crystal  symmetry  system  theory  calculated E$_{g}$ [eV]
GeSi$_{9}$  Cm  at 1.5 GPa  LDA  0.43